Computed values

Within HSE06, Bi on Si's site next to a vacancy of Si in diamond cubic Si (Fd-3m) (net spin 1 μB at charge 0 and 2 μB at charge -1) (remark: the spin is unsure; may be a broken-symmetry spin state) is found to have a mass-weighted atomic displacement between the relaxed 0 and -1 charge states of 1.96 amu^½ Å and a peak atomic displacement for the 0/-1 charge-state pair of 0.16 Å.

Within HSE06, Au at the Si position (Au$_\text{Si}$) in beta-silicon nitride (μ$_{tot}$(q = 0) = 1 μB, μ$_{tot}$(q = -1) = 0 μB) (remark: the spin is unsure) is found to have a mass-weighted atomic displacement between the relaxed 0 and -1 charge states of 2.00 amu^½ Å and a peak atomic displacement for the 0/-1 charge-state pair of 0.16 Å.

Within HSE06, Co at the Hf position (Co$_\text{Hf}$) in monoclinic hafnium oxide (total magnetic moment 2 μB for q = +1 and 3 μB for q = 0, metastable configuration at q = 0) (remark: the same atoms are lower as another defect; the spin is unsure; a lower electronic state was found) is found to have a mass-weighted atomic displacement between the relaxed +1 and 0 charge states of 2.19 amu^½ Å and a peak atomic displacement for the +1/0 charge-state pair of 0.23 Å.

Within DD-r2SCAN, a Ga–vacancy defect pair (Ga$_\text{Si}$–Vac$_\text{C}$) in 4H-silicon carbide (at the h site of Si and the k site of C, spin moment 0 μB in charge state +1 and 1 μB in charge state 0) is found to have a mass-weighted atomic displacement between the relaxed +1 and 0 charge states of 1.41 amu^½ Å and a peak atomic displacement for the +1/0 charge-state pair of 0.13 Å.